Computed values

crystal, system, functional, remark, result
Si(100)-(2×1) surface made up of H–Si–Si–NH2 dimers with all NH2 groups on one side of the row, "band of the bend of SiH bonded to three Si (2 modes per cell) at the reacting site before the step N-H* + SiMe3(NMe2) → N-SiMe3* + HNMe2, lateral cell size 1.2 nm²", DFT (PBEsol), "not checked against measurements; rough, from few k-points", in-plane infrared intensity I_x + I_y per cell 570 km/mol
amorphous SiO2 slab bearing 4.1 OH per square nanometer of surface, "band of the Si-O stretch of OH bonded to Mo and Si (mixed with the motion of the slab's own bonds; one mode per cell) at the reacting site before the step O-H* + O-MoCl4* → (O)2MoCl3* + HCl (earlier: MoCl5 binds at O-H and loses Cl as HCl), lateral cell size 1.5 nm²", DFT (PBEsol), "not checked against measurements; one small patch, and a learned potential made the glass; less sure, as it couples to atoms that were held", "integrated IR absorption intensity per cell, polarised along the surface normal 52 km/mol"
β-Si3N4(0001) with surface densities of 6.0 nm⁻² for NH2 and 6.0 nm⁻² for NH, "band of the N-H stretch of hydrogen-bonded NH bonded to two Si (one mode per cell) at the reacting site after the step N-H* + SiMe3Cl → N-SiMe3* + HCl, lateral cell size 1.5 nm²", DFT (PBEsol), not checked against measurements; the product may have lower forms, "integrated IR absorption intensity per cell, polarised along the surface normal 78 km/mol"
(2×1)-reconstructed Ge(100) surface with each dimer atom capped by a single H, "band of the rock of CH3 bonded to N (mixed with the N-C stretch of CH2 bonded to C and N; the higher in wavenumber of 2 such; 3 modes per cell) at the reacting site after the step Ge-H* + Hf(NEtMe)4 → Ge-Hf(NEtMe)3* + HNEtMe, lateral cell size 1.3 nm²", DFT (PBEsol), "not checked against measurements; the product may have lower forms; rough, from few k-points", in-plane infrared intensity I_x + I_y per cell 260 km/mol
AlN(10-10) fully covered with Al–NH2 and N–H groups (one adsorbate per top-layer Al or N), "band of the rock of NH2 bonded to Al (3 modes per cell) at the reacting site after the step N-H* + MoO2Cl2 → N-MoO2Cl* + HCl, lateral cell size 0.9 nm²", rev-vdW-DF2, "not checked against measurements; the product may have lower forms; less sure, as it couples to atoms that were held", "integrated IR absorption intensity per cell, polarised along the surface normal 1.0 km/mol"
hydroxylated α-Al2O3(0001) surface with 15.3 bridging OH groups per nm², "band of the bend of OH bonded to two Al (the highest in wavenumber of 3 such; 5 modes per cell) at the reacting site before the step O-H* + MoCl5 → O-MoCl4* + HCl, lateral cell size 1.4 nm²", DFT (PBEsol), "not checked against measurements; rough, from few k-points", in-plane infrared intensity I_x + I_y per cell 910 km/mol